DFT results

DFT (PBEsol) run on Co5PdCu2O2 (space group I4/mmm) finished: density = 8.513 g/cm³, mean distance to the nearest neighbour = 2.018 Å, lattice constant a = 5.111 Å, lattice constant c = 8.366 Å, mean distance from Pd to its 2 nearest neighbours = 2.410 Å, mean distance from Co to its 2 nearest neighbours = 1.823 Å
DFT (PBEsol) run on Ni12Zn3Ge (space group Im-3m) finished: density = 9.229 g/cm³, mean distance to the nearest neighbour = 2.485 Å, lattice constant a = 7.048 Å, mean distance from Ge to its 12 nearest neighbours = 2.484 Å, mean distance from Zn to its 12 nearest neighbours = 2.495 Å